At the ωB97X-D3(BJ) level, the gas-phase ligand-exchange reaction Sb(N(CH3)2)3 + AlH3 → SbH(N(CH3)2)2 + AlH2(N(CH3)2) shows a reaction entropy at 298 K and 1 bar of 24.4 J/(mol K) and a zero-point contribution to the reaction enthalpy of 7.0 kJ/mol.

According to ωB97X-D3(BJ), the gas-phase abstraction TaI5 + SiCl3 → TaI4 + SiCl3I has a reaction entropy at 298 K and 1 bar of 1.2 J/(mol K).

According to ωB97X-D3(BJ), Rh(CH2CHCH2)(CO)2 + Ga(CH3)3 → Rh(CH3)(CO)2 + Ga(CH2CHCH2)(CH3)2 (gas-phase ligand exchange) has a reaction entropy at 298 K and 1 bar of 35.9 J/(mol K) and a zero-point contribution to the reaction enthalpy of -3.3 kJ/mol.

According to ωB97X-D3(BJ), the gas-phase reaction HfCpCl3 + Si(NH2)(OSiH3)3 → Hf(NH2)CpCl2 + SiCl(OSiH3)3 (second reactant: a molecular model of an amino group on oxide; surface modeled: silicon oxynitride) has a reaction entropy at 298 K and 1 bar of -8.1 J/(mol K).

At the ωB97X-D3(BJ) level, the gas-phase ligand exchange SiF4 + Si(CH3)3[N(CH3)2] ⟶ SiF3N(CH3)2 + SiF(CH3)3 shows a reaction entropy at 298 K and 1 bar of 12.3 J/(mol K) and a zero-point contribution to the reaction enthalpy of 0.3 kJ/mol.

According to ωB97X-D3(BJ), RhCl(PF3)2 + SiH2I2 → RhI(PF3)2 + SiH2ClI (gas-phase ligand exchange) has a reaction entropy at 298 K and 1 bar of 0.1 J/(mol K) and a zero-point contribution to the reaction enthalpy of 0.7 kJ/mol.

According to ωB97X-D3(BJ), the protolysis of Ta(C5H5)(CO)4 with HCl in the gas phase, yielding TaCl(CO)4 + CpH has a reaction entropy at 298 K and 1 bar of 25.9 J/(mol K) and a zero-point contribution to the reaction enthalpy of 7.1 kJ/mol.